{"compound": "orthorhombic SiHfO4", "space_group": "#65", "method": "PBEsol", "lowest optical phonon at the zone centre (negative if imaginary) [cm⁻¹]": 141.8, "mean electronic relative permittivity": 4.320, "long-wavelength refractive index (mean over directions)": 2.078, "experimental value": "SiHfO4 (phase not stated): electronic permittivity 3.8"}
{"compound": "monoclinic ordered Nb0.25Ta0.75P", "space_group": "#6", "system": "ε_[100] = -2.4%, uniaxial", "method": "PBE", "longest distance from Nb to its first shell of neighbours [Å]": 2.694, "mean transverse strain [%]": 0.690}
{"compound": "orthorhombic TlGaPAs", "space_group": "#25", "system": "fixed TlInPAs cell", "method": "PBE", "bulk modulus [GPa]": 29}
{"compound": "monoclinic ordered Hf0.5Zr0.5Cl4", "space_group": "#3", "system": "ε_biax = +1% in the (100) plane", "method": "PBE+D3(BJ)", "energy relative to the unstrained cell [meV/atom]": -0.132, "mean in-plane stress, positive in tension [GPa]": 0.200}
{"compound": "Ta3Zr2C3Si2", "space_group": "R3m", "method": "PET-OMAD-S (machine-learned potential)", "remark": "without LO-TO splitting", "highest zone-center phonon frequency [cm-1]": 640}
{"compound": "tetragonal ZnGaAlSe4", "space_group": "#82", "method": "LDA", "formation energy [eV/atom]": -0.71}
{"compound": "RuNiSi4", "space_group": "R-3m", "method": "MACE-MPA-0 (machine-learned potential)", "elastic constant C44 [GPa]": 21.37}
{"compound": "orthorhombic BiPb2NbO6", "space_group": "#25", "method": "MS2", "volume [Å³/atom]": 16.8}
{"compound": "rhombohedral Ga7N6As", "space_group": "#160", "method": "GFN1-xTB (tight binding)", "bulk modulus [GPa]": 86}
{"compound": "orthorhombic ZrSi2O6", "space_group": "#21", "method": "PBE+U", "theoretical band gap [eV]": 5.13}
{"compound": "tetragonal Hg3STe2", "space_group": "#119", "method": "PBE", "remark": "without LO-TO splitting", "highest zone-center phonon frequency [cm-1]": 195}
{"compound": "hexagonal SiC", "space_group": "#187", "system": "ε_[1-100] = -1%, uniaxial", "method": "PBEsol", "mean electron effective mass [m_e]": 0.40, "experimental value": "unstrained SiC (α, wurtzite, P63mc): electron mass 0.6 m_e"}